## monoclinic Cs4HCl2Br (space group P2/m)
DFT (r2SCAN) results
static k value: 7.3

## rhombohedral NaH3N3C3O3Cl (space group R3m), (0001) plane strained biaxially by -0.75%
DFT (PBEsol) results
static k value: 4.2

## rhombohedral RbYS2 (space group R-3m), constrained to the CsYS2 lattice
DFT (PBEsol) results
static k value: 13.6

## rhombohedral MgCdZn2S4 (space group R3m), ε_[11-20] = -1.2%, uniaxial
DFT (r2SCAN) results
static k value: 8.2